triclinic K$_{3}$ScH$_{4}$F$_{2}$ [P-1] was studied in r²SCAN+rVV10 (remark: doubtful: the cell and its end members may not have kept one structure), where its ΔE$_{mix}$ vs. C2/m K$_{3}$ScF$_{6}$ and C2/m K$_{3}$ScH$_{6}$ equals -0.995 meV per atom. Within mBEEF, a sheet of VPt4S3Se7 [Cm] (2 layers) is found to have a max. atomic spin moment m$_{s}$ of 1.587 μ_B. Within EAM (force field), the (10-10) trigonal intermetallic Ta$_{4}$W$_{2}$Mo$_{3}$ surface [P-3m1] (7.8 Å thick film) is found to have a surface energy of 2.59 J m-2. The (110) surface of YMoN3 [P21/m] (8.9 Å film) was studied in hybrid DFT (HSE06), where its calculated lowest direct bandgap equals 2.463 eV. Within hybrid DFT (HSE06), the neutral Au vacancy (site 4 of 7) in orthorhombic intermetallic PdAu$_{14}$In [Amm2] (32-site supercell) is found to have an average DOS within approximately ±0.4 eV of the Fermi level of 0.229 states/eV per atom. tetragonal zirconium niobium nitride ZrNbN [P4/nmm] was studied in vdW-DF3-opt1, where its average DOS within approximately ±0.2 eV of the Fermi level equals 0.478 states/eV per atom. Within DFT (PBEsol), a Ge dopant on a C site in tetragonal rubidium copper carbide RbCuC$_{2}$ [P4$_{2}$/mmc] (1-in-16 replacement) is found to have a substitution energy E$_{sub}$ of 1.94 eV. Ge substituting for Au in Nb3Au [Pm-3n] (1 in 8) was studied in DFT (r2SCAN), where its substitution energy E$_{sub}$ equals -1.04 eV. Within HSEsol, hexagonal Hf$_{4}$AuGeN$_{2}$ [P-6m2] is found to have an average DOS within approximately ±0.2 eV of the Fermi level of 0.293 states/eV per atom. the (11-20) hexagonal Ti$_{3}$AsSe$_{3}$ surface [P6$_{3}$/m] (9.8 Å thick film) was studied in WC (remark: doubtful: it includes the strain energy of another functional's geometry), where its surface energy equals 1.05 J m-2. Within r²SCAN+D3(BJ)-ATM+SOC, a Cl dopant on a Se site in monoclinic In$_{2}$GaTe$_{2}$Se [C2] (1-in-5 replacement) is found to have an average DOS within approximately ±0.4 eV of the Fermi level of 0.352 states/eV per atom. Within mBEEF, a neutral Hg antisite on the Cd site (site 1 of 4) in monoclinic magnesium cadmium mercury sulfide MgCd$_{4}$HgS$_{6}$ [Cm] (36-atom host supercell, chemical potentials taken from the elemental phases) (remark: doubtful: it includes the strain energy of another functional's geometry) is found to have an E$_{f}$ of 1.23 eV. The (001) surface of ZrTa8Nb2 [C2/m] (21.4 Å film) was studied in DFT (r2SCAN), where its avg. NN distance r$_{NN}$ equals 2.805 Å, its film thickness measured between the outermost atomic centers equals 20.45 Å and its shortest interatomic distance equals 2.700 Å. Co2Pt2Ni3 [R3m] was studied in DFT (r2SCAN), where its unit cell dimension a equals 2.613 Å, its lattice parameter c equals 43.69 Å, its theoretical density equals 13.19 g cm⁻³, its avg. NN distance r$_{NN}$ equals 2.491 Å and its shortest interatomic distance equals 2.433 Å. Hg substituting for Zn in BeZnSi2As4 [I-4] (1 in 4) was studied in hybrid DFT (HSE06) (remark: doubtful: it includes the strain energy of another functional's geometry), where its substitution energy E$_{sub}$ equals 1.13 eV. trigonal cesium sodium arsenide CsNa$_{5}$As$_{2}$ [P3m1] was studied in M11, where its calculated VBM–CBM gap equals 4.29 eV. tetragonal intermetallic Nb$_{6}$PtGa [I4/mmm] was studied in DFT (r2SCAN), where its formation energy equals -0.27 eV atom⁻¹. The neutral Fe vacancy in hexagonal calcium iron nitride Ca$_{3}$FeN$_{3}$ [P6$_{3}$/m] (28-site supercell) was studied in r²SCAN+rVV10, where its average DOS within approximately ±0.4 eV of the Fermi level equals 0.198 states/eV per atom, its spin polarization around the Fermi energy equals 61.36 %, its cell spin magnetic moment equals 0.155 μ_B and its max. atomic spin moment m$_{s}$ equals 1.814 μ_B. The neutral Cs vacancy in tetragonal cesium silver oxide CsAgO [I4/mmm] (36-site supercell) was studied in DD-RSH-CAM, where its calculated highest occupied to lowest unoccupied eigenvalue gap equals 2.196 eV, its cell spin magnetic moment equals 1 μ_B and its max. atomic spin moment m$_{s}$ equals 0.826 μ_B. RuCo2NiRh2Al6 [Pmm2] was studied in DFT (r2SCAN), where its formation energy equals -0.81 eV atom⁻¹. A thin (110)-oriented layer of intermetallic Ti$_{2}$TaBi (t ≈ 12 Å, outermost Bi atoms replaced with P) was studied in hybrid DFT (HSE06), where its calculated VBM–CBM gap equals 0.00 eV. A neutral S antisite on the Se site (site 1 of 3) in monoclinic Sc$_{4}$SSe$_{5}$ [C2/m] (30-atom host supercell, chemical potentials taken from the elemental phases) was studied in DFT (r2SCAN), where its E$_{f}$ equals -0.34 eV. Within hybrid DFT (HSE06), a neutral Zn-on-Ni antisite in SrCaNiZn [R3m] (28-atom cell, from the pure elements) (remark: doubtful: it includes the strain energy of another functional's geometry) is found to have an E$_{f}$ of 0.22 eV. Within PET-OMAD-S (machine-learned potential), a Rh dopant on a Mo site (site 1 of 2) in hexagonal MoN (molybdenum mononitride) [P6$_{3}$/mmc] (1-in-16 replacement) (remark: doubtful) is found to have a substitution energy E$_{sub}$ of 2.19 eV. rhombohedral titanium chromium carbide TiCrC [R3m] was studied in hybrid DFT (HSE06), where its average DOS within approximately ±0.4 eV of the Fermi level equals 0.580 states/eV per atom. Cd substituting for Mn in KMnF3 [Pnma] (1 in 8) was studied in LC-ωPBE (remark: not the ground state), where its calculated widest DOS gap near the Fermi level E$_{F}$ equals 9.187 eV, its calculated highest occupied to lowest unoccupied eigenvalue gap equals 9.187 eV, its cell spin magnetic moment equals 35 μ_B and its max. atomic spin moment m$_{s}$ equals 4.464 μ_B. Within DFT (PBEsol), the (100) surface of HfTiZnGa [I-4m2] (6.2 Å film) is found to have a WF of 3.96 eV. Within DFT (r2SCAN), the (100) surface of Pb3Sn2S4Se [I4mm] (8.3 Å film) (remark: doubtful: it includes the strain energy of another functional's geometry) is found to have a surface energy of 0.19 J m-2. Within hybrid DFT (HSE06), the neutral Au vacancy (next to 3 Ag and 9 Au) in triclinic intermetallic Au$_{5}$Ag$_{2}$ [P-1] (28-site supercell) is found to have an average DOS within approximately ±0.4 eV of the Fermi level of 0.229 states/eV per atom. A Zr dopant on a Mo site (12-fold site) in tetragonal molybdenum boride Mo$_{3}$B$_{2}$ [P4/mbm] (1-in-18 replacement) was studied in DFT (r2SCAN), where its unit cell dimension a equals 6.044 Å, its lattice parameter c equals 3.167 Å, its average bond length at the dopant site (12 nearest neighbors) equals 2.673 Å and its ΔV$_{atom}$/V$_{atom}$ equals 1.433 %. Within DFT (r2SCAN), the neutral S vacancy (site 3 of 5) in rhombohedral Cd$_{6}$HgS$_{5}$Se$_{2}$ [R3m] (42-site supercell) is found to have a mean radial displacement of the defect's first coordination shell (positive outward) of -0.272 Å and a largest displacement of a host atom of 0.644 Å. Within SevenNet-0 (machine-learned potential), the (100) orthorhombic strontium magnesium antimonide Sr$_{2}$MgSb$_{2}$ surface [Cmc2$_{1}$] (4.7 Å thick film) is found to have a surface energy of 0.56 J m-2.